r²SCAN+rVV10 gives AgF6Ti (P4/m, #83) a volumetric mass density of 3.59 g/cm3, an energy above the convex hull of competing phases of 31 meV/atom and an atomisation energy per atom of 4.42 eV per atom.

r²SCAN+rVV10 gives O6RuW (P2_1/c, #14) a volumetric mass density of 6.63 g/cm3, an energy above the convex hull of competing phases of 115 meV/atom, an atomisation energy per atom of 5.55 eV per atom and a total DOS at the Fermi energy of 0.44 per eV per atom.

In experiments on B2Cr3 (phase not stated), the density is 6.13 g/cm³ (pycnometry). r²SCAN predicts that B2Cr3 (P4/mbm, #127) has a volumetric mass density of 6.64 g/cm3, an atomisation energy per atom of 4.87 eV per atom and a total DOS at the Fermi energy of 0.658 per eV per atom.

r²SCAN predicts that Cu2FeHf (R3m, #160) has a volumetric mass density of 10.88 g/cm3, an energy above the convex hull of competing phases of 32 meV/atom, an atomisation energy per atom of 4.86 eV per atom and a total DOS at the Fermi energy of 0.59 per eV per atom.

r²SCAN gives SrTe2Zn (P-42_1m, #113) a volumetric mass density of 5.11 g/cm3, an energy above the convex hull of competing phases of 51 meV/atom and an atomisation energy per atom of 3.21 eV per atom.

r²SCAN+U gives Cu3NiO5 (P-1, #2) a volumetric mass density of 5.72 g/cm3 and an energy above the convex hull of competing phases of 45 meV/atom.

r²SCAN predicts that Au2P2S6 (R-3m, #166) has a volumetric mass density of 1.64 g/cm3, an energy above the convex hull of competing phases of 47 meV/atom and an atomisation energy per atom of 3.30 eV per atom.

r²SCAN gives Ba2MgIrO6 (P-3m1) a volumetric mass density of 7.21 g/cm3, an energy above the convex hull of competing phases of 15 meV/atom and an atomisation energy per atom of 5.29 eV per atom.

r²SCAN predicts that holmium orthovanadate (P2_1/c, #14) has a volumetric mass density of 6.35 g/cm3 and an energy above the convex hull of competing phases of 86 meV/atom.

r²SCAN predicts that NbTi2Zr (P2_1/m, #11) has a volumetric mass density of 6.05 g/cm3, an energy above the convex hull of competing phases of 30 meV/atom, an atomisation energy per atom of 5.34 eV per atom and a total DOS at the Fermi energy of 0.99 per eV per atom.

r²SCAN gives Fe2GeO5 (C2/c, #15) a volumetric mass density of 5.48 g/cm3, an energy above the convex hull of competing phases of 30 meV/atom and an atomisation energy per atom of 5.13 eV per atom.

r²SCAN predicts that ScCuZnP2 (P3m1) has a volumetric mass density of 4.82 g/cm3, an energy above the convex hull of competing phases of -21 meV/atom and an atomisation energy per atom of 4.06 eV per atom.